First-principles data

LDA gives HfMoN2 [P-6m2] (remark: doubtful: it includes the strain energy of another functional's geometry) a formation energy of -1.30 eV per atom.
r2SCAN gives Sc2BiSbO8 [Cmmm] a formation energy of -2.35 eV per atom.
LDA gives Sn_Ta (site 2 of 2) in 6R-TaSe2 (1 in every 8 substituted) a density of states within about 0.4 eV of the Fermi level of 0.516 states/eV per atom.
vdW-DF-C09 gives the (1 0 1) face of Hf5SnSb2 [I4/mcm] (5.0-Å-thick slab) a work function of 4.13 eV.
AM05 predicts that the (0 0 1) face of Fe3N2 [Pnma] (22.0-Å-thick slab) has a magnetic moment of 1.33 μB per atom.
HSE06 predicts that the (0 1 0) face of YZr5N6 [C2/m] (14.6-Å-thick slab) has a theoretical band gap of 0.00 eV.
MS-PBEl gives V_B^{0} in Ni2B [Fm-3m] (24-site supercell) a density of states within about 0.4 eV of the Fermi level of 0.539 states/eV per atom.
PBEsol predicts that a neutral Ge vacancy in Ti2Ta2GeSi [P4mm] (24-atom cell, from the pure elements) has a formation energy of 3.90 eV.
HSE06 predicts that the (0 1 0) face of ScAlO3 [P21/m] (6.5-Å-thick slab) has an electron affinity of 1.46 eV.
r2SCAN+SOC gives a neutral Mg-on-Ga antisite in MgPdGa [P-6m2] (36-atom cell) a density of states within about 0.4 eV of the Fermi level of 0.300 states/eV per atom.
HLE16 gives the (1 0 0) face of ScTaCo2Bi2 [Pmn21] (6.4-Å-thick slab) (remark: doubtful: the gap is so narrow that the bands may be crossed or inverted) a theoretical smallest direct gap of 0.023 eV.
sX-LDA gives CdAlInO4 [Imma] a theoretical band gap of 2.89 eV.